1. gas-phase DEA reaction AlH(PH3) + e⁻ → Al(PH3) + H⁻: PBE0-D3(BJ)//ωB97X-D3(BJ) (remark: not checked against measurements) thermodynamic energy threshold E_thr at 0 K 2.21 eV
2. the gas-phase dissociative electron attachment e⁻ + WCl5(SMe2) → WCl4(SMe2) + Cl⁻: r²SCAN-D4//ωB97X-D3(BJ) (remark: not checked against measurements) thermodynamic energy threshold E_thr at 0 K -0.74 eV
3. gas-phase dissociative ionization e⁻ + ZrCl3(SMe) → ZrCl2(SMe) + Cl⁺ + 2 e⁻: PBE0-D3(BJ)//ωB97X-D3(BJ) (remark: not checked against measurements) thermodynamic energy threshold E_thr at 0 K 17.93 eV
4. e + Ni(CO) → CO+ + Ni- + e (ion-pair production, gas phase): PBE0-D3(BJ)//ωB97X-D3(BJ) (remark: not checked against measurements; the double hybrid and the other functionals disagree) thermodynamic energy threshold E_thr at 0 K 14.36 eV